DFT results

## CdHgTe2 (I-42d)
r2SCAN results
volume: 35.4 Å³ per atom